First-principles data

## half-Heusler titanium cobalt antimonide, (001)-plane biaxial strain: +0.75%
PBEsol results
mean atomic volume: 16.6 Å^3/atom

## trigonal CdF6InMo (#149)
HSE06 results
mean atomic volume: 19.0 Å^3/atom

## tetragonal La3MgY2 (#123), +1.5% axial strain in the [110] direction
r2SCAN results
remark: doubtful: it relaxed to a cell whose proportions differ from the given one's by over 8%
mean atomic volume: 34.5 Å^3/atom

## orthorhombic GeIrPdSi (#65)
HSE06 results
mean atomic volume: 14.7 Å^3/atom

## tetragonal Al4Cu5In (#123)
HSE06 results
mean atomic volume: 14.3 Å^3/atom

## trigonal C3Si2Ti (#156)
PET-OMAD-S (machine-learned potential) results
mean atomic volume: 11.2 Å^3/atom

## cubic Au3NaTe4Zr (#215)
PBEsol results
mean atomic volume: 30.3 Å^3/atom

## BeAg2SnTe4 (I-42m)
PBEsol+SOC results
mean atomic volume: 29.4 Å^3/atom